DFT results

Formula & Symmetry & Case & Functional & Remark & Result \\
\hline
diamond cubic silicon & - & Sn-vacancy complex, lowest formation energy configuration for each q & hybrid DFT (HSE06) & the spin is unsure & transition level above the valence band top at a hydrostatic volume change of -1.5% (0/-1) 0.698 eV; transition level above the valence band top at a hydrostatic volume change of +1.5% (0/-1) 0.711 eV; transition level above the valence band top at -2% biaxial strain in the (001) plane in the most favourable orientation (0/-1) 0.524 eV; transition level above the valence band top at +2% biaxial strain in the (001) plane in the most favourable orientation (0/-1) 0.508 eV; transition level above the valence band top at -1% strain under uniaxial stress along [110] in the most favourable orientation (0/-1) 0.617 eV; transition level above the valence band top at +1% strain under uniaxial stress along [110] in the most favourable orientation (0/-1) 0.636 eV \\
wurtzite aluminum nitride & P6_3mc, No. 186 & N self-interstitial adjacent to a N self-interstitial, lowest formation energy configuration for each q & hybrid DFT (HSE06) & not checked against measurements & transition level above the valence band top at a hydrostatic volume change of -1.5% (+2/+1) 2.099 eV; transition level above the valence band top at a hydrostatic volume change of +1.5% (+2/+1) 2.102 eV; transition level above the valence band top at -2% biaxial strain in the (001) plane (+2/+1) 2.276 eV; transition level above the valence band top at +2% biaxial strain in the (001) plane (+2/+1) 1.913 eV; transition level above the valence band top at -1% strain under uniaxial stress along [100] in the most favourable orientation (+2/+1) 2.098 eV; transition level above the valence band top at +1% strain under uniaxial stress along [100] in the most favourable orientation (+2/+1) 2.038 eV \\
monoclinic hafnium oxide & P2_1/c, No. 14 & Cr-for-Hf substitution, lowest formation energy configuration for each q & hybrid DFT (HSE06) & the supercell may bias an open shell's anisotropy; not checked against measurements & transition level above the valence band top at a hydrostatic volume change of -1.5% (0/-1) 1.523 eV; transition level above the valence band top at a hydrostatic volume change of +1.5% (0/-1) 1.451 eV; transition level above the valence band top at -2% biaxial strain in the (001) plane (0/-1) 1.755 eV; transition level above the valence band top at +2% biaxial strain in the (001) plane (0/-1) 1.317 eV; transition level above the valence band top at -1% strain under uniaxial stress along [100] (0/-1) 1.537 eV; transition level above the valence band top at +1% strain under uniaxial stress along [100] (0/-1) 1.421 eV \\
sapphire (alumina) & - & F-for-O substitution adjacent to a C-for-Al substitution, lowest formation energy configuration for each q & hybrid DFT (HSE06) & the supercell may bias an open shell's anisotropy; not checked against measurements & transition level above the valence band top at a hydrostatic volume change of -1.5% (+2/+1) 4.300 eV; transition level above the valence band top at a hydrostatic volume change of +1.5% (+2/+1) 4.452 eV; transition level above the valence band top at -2% biaxial strain in the (001) plane (+2/+1) 4.105 eV; transition level above the valence band top at -1% strain under uniaxial stress along [100] in the most favourable orientation (+2/+1) 4.331 eV; transition level above the valence band top at +1% strain under uniaxial stress along [100] in the most favourable orientation (+2/+1) 4.388 eV \\
3C-silicon carbide & - & B-for-Si substitution adjacent to a B-for-Si substitution, lowest formation energy configuration for each q & hybrid DFT (HSE06) & not checked against measurements & transition level above the valence band top at a hydrostatic volume change of -1.5% (0/-1) 1.031 eV; transition level above the valence band top at a hydrostatic volume change of +1.5% (0/-1) 1.050 eV; transition level above the valence band top at +2% biaxial strain in the (001) plane in the most favourable orientation (0/-1) 0.934 eV; transition level above the valence band top at -1% strain under uniaxial stress along [110] in the most favourable orientation (0/-1) 0.977 eV; transition level above the valence band top at +1% strain under uniaxial stress along [110] in the most favourable orientation (0/-1) 1.040 eV \\
monoclinic zirconia & P2_1/c, No. 14 & Nb-for-Zr substitution, lowest formation energy configuration for each q & hybrid DFT (HSE06) & the supercell may bias an open shell's anisotropy; not checked against measurements & transition level above the valence band top at a hydrostatic volume change of -1.5% (+1/0) 3.882 eV; transition level above the valence band top at a hydrostatic volume change of +1.5% (+1/0) 3.811 eV; transition level above the valence band top at -2% biaxial strain in the (001) plane (+1/0) 4.015 eV; transition level above the valence band top at +2% biaxial strain in the (001) plane (+1/0) 3.731 eV; transition level above the valence band top at -1% strain under uniaxial stress along [100] (+1/0) 3.882 eV; transition level above the valence band top at +1% strain under uniaxial stress along [100] (+1/0) 3.789 eV \\
wurtzite gallium nitride & - & missing N atom adjacent to a B-for-Ga substitution, lowest formation energy configuration for each q & hybrid DFT (HSE06) & its two charges lie on unlike sites or axes; not checked against measurements & transition level above the valence band top at a hydrostatic volume change of -1.5% (+3/+1) 0.651 eV; transition level above the valence band top at a hydrostatic volume change of +1.5% (+3/+1) 0.882 eV; transition level above the valence band top at -2% biaxial strain in the (001) plane (+3/+1) 0.218 eV; transition level above the valence band top at +2% biaxial strain in the (001) plane (+3/+1) 1.165 eV; transition level above the valence band top at -1% strain under uniaxial stress along [100] in the most favourable orientation (+3/+1) 0.670 eV; transition level above the valence band top at +1% strain under uniaxial stress along [100] in the most favourable orientation (+3/+1) 0.841 eV \\
beta-Ga2O3 & C2/m & Fe on Ga's site, in its lowest form at each charge & hybrid DFT (HSE06) & the spin is unsure; the supercell may bias an open shell's anisotropy; not checked against measurements & transition level above the valence band top at a hydrostatic volume change of -1.5% (+1/0) 0.688 eV; transition level above the valence band top at a hydrostatic volume change of +1.5% (+1/0) 0.593 eV; transition level above the valence band top at -2% biaxial strain in the (001) plane (+1/0) 0.757 eV; transition level above the valence band top at +2% biaxial strain in the (001) plane (+1/0) 0.440 eV; transition level above the valence band top at -1% strain under uniaxial stress along [100] (+1/0) 0.682 eV; transition level above the valence band top at +1% strain under uniaxial stress along [100] (+1/0) 0.605 eV \\
cubic diamond (carbon) & - & B-vacancy complex, lowest formation energy configuration for each q & hybrid DFT (HSE06) & - & transition level above the valence band top at a hydrostatic volume change of -1.5% (0/-1) 1.822 eV; transition level above the valence band top at a hydrostatic volume change of +1.5% (0/-1) 1.852 eV; transition level above the valence band top at +2% biaxial strain in the (001) plane in the most favourable orientation (0/-1) 1.689 eV; transition level above the valence band top at -1% strain under uniaxial stress along [110] in the most favourable orientation (0/-1) 1.760 eV; transition level above the valence band top at +1% strain under uniaxial stress along [110] in the most favourable orientation (0/-1) 1.809 eV \\
IGZO & P2/m, No. 10 & P-for-O substitution, ordered cations, ground-state configuration in each charge state & hybrid DFT (HSE06) & its two charges lie on unlike sites or axes; not checked against measurements & transition level above the valence band top at a hydrostatic volume change of -1.5% (+1/-1) 2.565 eV; transition level above the valence band top at a hydrostatic volume change of +1.5% (+1/-1) 2.616 eV; transition level above the valence band top at -2% biaxial strain in the (001) plane (+1/-1) 2.777 eV; transition level above the valence band top at +2% biaxial strain in the (001) plane (+1/-1) 2.413 eV; transition level above the valence band top at -1% strain under uniaxial stress along [100] (+1/-1) 2.608 eV; transition level above the valence band top at +1% strain under uniaxial stress along [100] (+1/-1) 2.554 eV \\
α-quartz silica & - & P-for-Si substitution adjacent to a N-for-O substitution, lowest formation energy configuration for each q & hybrid DFT (HSE06) & the supercell may bias an open shell's anisotropy; not checked against measurements & transition level above the valence band top at a hydrostatic volume change of -1.5% (+1/0) 1.648 eV; transition level above the valence band top at a hydrostatic volume change of +1.5% (+1/0) 1.617 eV; transition level above the valence band top at -2% biaxial strain in the (001) plane (+1/0) 1.681 eV; transition level above the valence band top at +2% biaxial strain in the (001) plane (+1/0) 1.565 eV; transition level above the valence band top at -1% strain under uniaxial stress along [100] in the most favourable orientation (+1/0) 1.650 eV; transition level above the valence band top at +1% strain under uniaxial stress along [100] in the most favourable orientation (+1/0) 1.618 eV \\
cubic Y2O3 & Ia-3 & interstitial O next to interstitial O, in its lowest form at each charge & hybrid DFT (HSE06) & not checked against measurements & transition level above the valence band top at a hydrostatic volume change of -1.5% (0/-2) 1.948 eV; transition level above the valence band top at a hydrostatic volume change of +1.5% (0/-2) 1.898 eV; transition level above the valence band top at -2% biaxial strain in the (001) plane in the most favourable orientation (0/-2) 1.924 eV; transition level above the valence band top at +2% biaxial strain in the (001) plane in the most favourable orientation (0/-2) 1.843 eV; transition level above the valence band top at -1% strain under uniaxial stress along [110] in the most favourable orientation (0/-2) 1.935 eV; transition level above the valence band top at +1% strain under uniaxial stress along [110] in the most favourable orientation (0/-2) 1.915 eV \\
zinc-blende AlAs & F-43m & O on As's site, in its lowest form at each charge & hybrid DFT (HSE06) & a charge isn't stable at this strain; not checked against measurements & transition level above the valence band top at a hydrostatic volume change of -1.5% (0/-1) 1.392 eV; transition level above the valence band top at -2% biaxial strain in the (001) plane in the most favourable orientation (0/-1) 1.105 eV; transition level above the valence band top at +2% biaxial strain in the (001) plane in the most favourable orientation (0/-1) 1.230 eV; transition level above the valence band top at -1% strain under uniaxial stress along [110] in the most favourable orientation (0/-1) 1.332 eV; transition level above the valence band top at +1% strain under uniaxial stress along [110] in the most favourable orientation (0/-1) 1.365 eV \\
rhombohedral LaAlO3 & R-3c & Cu on Al's site, in its lowest form at each charge & hybrid DFT (HSE06) & rough, as the host's stress is far from linear; the supercell may bias an open shell's anisotropy; not checked against measurements & transition level above the valence band top at a hydrostatic volume change of -1.5% (-1/-2) 4.413 eV; transition level above the valence band top at a hydrostatic volume change of +1.5% (-1/-2) 4.175 eV; transition level above the valence band top at +2% biaxial strain in the (001) plane (-1/-2) 3.912 eV; transition level above the valence band top at -1% strain under uniaxial stress along [100] in the most favourable orientation (-1/-2) 4.271 eV; transition level above the valence band top at +1% strain under uniaxial stress along [100] in the most favourable orientation (-1/-2) 4.254 eV \\
ordered Hf0.5Zr0.5O2 & Pc, No. 7 & interstitial H adjacent to a Si-for-Hf substitution, chemically ordered alloy, most stable configuration at every charge state & hybrid DFT (HSE06) & not checked against measurements & transition level above the valence band top at a hydrostatic volume change of -1.5% (+1/-1) 3.731 eV; transition level above the valence band top at a hydrostatic volume change of +1.5% (+1/-1) 3.561 eV; transition level above the valence band top at -2% biaxial strain in the (001) plane (+1/-1) 3.822 eV; transition level above the valence band top at +2% biaxial strain in the (001) plane (+1/-1) 3.518 eV; transition level above the valence band top at -1% strain under uniaxial stress along [100] (+1/-1) 3.602 eV; transition level above the valence band top at +1% strain under uniaxial stress along [100] (+1/-1) 3.685 eV \\
CuAu-I ordered In0.5Ga0.5As & P-4m2, No. 115 & missing Ga atom, chemically ordered alloy, most stable configuration at every charge state & hybrid DFT (HSE06) & not checked against measurements & transition level above the valence band top at a hydrostatic volume change of -1.5% (-2/-3) 0.527 eV; transition level above the valence band top at -2% biaxial strain in the (001) plane (-2/-3) 0.440 eV; transition level above the valence band top at -1% strain under uniaxial stress along [100] of the tetragonal cell in the most favourable orientation (-2/-3) 0.480 eV; transition level above the valence band top at +1% strain under uniaxial stress along [100] of the tetragonal cell in the most favourable orientation (-2/-3) 0.529 eV \\
hexagonal La2O3 & P-3m1 & Sc on La's site, in its lowest form at each charge & hybrid DFT (HSE06) & the supercell may bias an open shell's anisotropy; unreliable, as a carrier is only weakly bound; not checked against measurements & transition level above the valence band top at a hydrostatic volume change of -1.5% (0/-1) 4.941 eV; transition level above the valence band top at a hydrostatic volume change of +1.5% (0/-1) 4.896 eV; transition level above the valence band top at -2% biaxial strain in the (001) plane (0/-1) 5.009 eV; transition level above the valence band top at +2% biaxial strain in the (001) plane (0/-1) 4.727 eV; transition level above the valence band top at -1% strain under uniaxial stress along [100] in the most favourable orientation (0/-1) 4.891 eV; transition level above the valence band top at +1% strain under uniaxial stress along [100] in the most favourable orientation (0/-1) 4.880 eV \\
β-silicon nitride & P6_3/m, No. 176 & interstitial H adjacent to a C-for-N substitution, lowest formation energy configuration for each q & hybrid DFT (HSE06) & the pair may not be bound; not checked against measurements & transition level above the valence band top at a hydrostatic volume change of -1.5% (0/-2) 4.640 eV; transition level above the valence band top at a hydrostatic volume change of +1.5% (0/-2) 4.552 eV; transition level above the valence band top at -2% biaxial strain in the (001) plane (0/-2) 4.703 eV; transition level above the valence band top at +2% biaxial strain in the (001) plane (0/-2) 4.462 eV; transition level above the valence band top at -1% strain under uniaxial stress along [100] in the most favourable orientation (0/-2) 4.597 eV; transition level above the valence band top at +1% strain under uniaxial stress along [100] in the most favourable orientation (0/-2) 4.559 eV \\